First-principles data

When Sr3Sc4O9 (#146) is calculated with r²SCAN0, the static k value is 26.4.